DFT results

trigonal HfN₃VZr in P3m1 was studied in PBE+D3(BJ)-ATM+SOC (remark: doubtful), where its mean atomic volume equals 11 Å³ per atom.
monoclinic Cl₈ScTa in P2 was studied in PET-OMAD-S (machine-learned potential) (remark: doubtful: it includes the strain energy of another functional's geometry), where its formation energy per atom equals -1.6 eV atom⁻¹.
Within DFT (PBEsol), monoclinic ordered Y₃Sc₀.₅Ga₀.₅N₄ in C2/m is found to have a calculated energy band gap of 0.3 eV.
Within PET-OMat-S+D3(BJ) (machine-learned potential), trigonal ordered Sn₀.₂₅Si₀.₇₅C in P3m1 is found to have a formation energy per atom of 0.1 eV atom⁻¹.
tetragonal Ag₆AuPd in P4/mmm (-3% uniaxial strain along [001]) was studied in SevenNet-0 (machine-learned potential), where its E(ε) − E(0) equals 1.511 meV/atom and its σ (uniaxial, tension positive) equals -0.851 GPa.
Within DFT (r2SCAN), SnGe3 in P63mc (+1% biaxial strain in the (0001) plane) is found to have a lowest zone-center optical phonon frequency (negative if imaginary) of 41.73 cm⁻¹.
Within DFT (r2SCAN), monoclinic ordered In₀.₆₂₅Al₀.₃₇₅N in C2/m (C2/m order with 50% unlike pairs) is found to have a mean atomic volume of 11 Å³ per atom.
Within DFT (PBEsol), orthorhombic NbO₈V₃ in Cmmm is found to have a magnetic moment per atom of 0.3 μ_B/atom.
Within DFT (PBE), tetragonal ordered Ga₀.₅Al₀.₅P in P4̄m2 is found to have a mean atomic volume of 21 Å³ per atom.
Within rev-vdW-DF2, InAl3As4 in P2/m (at 7.5 GPa) is found to have a mean atomic volume of 19 Å³ per atom.
Within PET-MAD-S 1.6 (machine-learned potential), tetragonal ordered Sc₀.₅In₀.₅N in P4/mmm is found to have a formation energy per atom of -1.0 eV atom⁻¹.
orthorhombic HfO₆Pb₂Sn in Pmm2 was studied in RPBE (remark: doubtful), where its m_h* (harmonic average over directions) equals 0.969 m_0.